HSE06 on r2SCAN geometries run on amorphous InGaZnO4 (cooled at 3 K/ps), O atom (neighbours Ga at 1.81 Å (which has 3 O), Zn at 1.89 Å (4 O), In at 2.16 Å (6 O); 2.97 Å from the defect) at an O vacancy (charge +1; the missing O was bonded to 1 In, 1 Ga and 2 Zn; nearest metals Ga at 1.8 Å, Zn at 2.1 Å, Zn at 2.5 Å, In at 2.6 Å and Ga at 3.5 Å) (remark: a learned potential made the glass; it may ionize in a larger cell; this form is never the stable one in HSE06) finished: net s spin on the atom (in its PAW sphere) = 0.005 electrons, net p spin on the atom (in its PAW sphere) = 0.042 electrons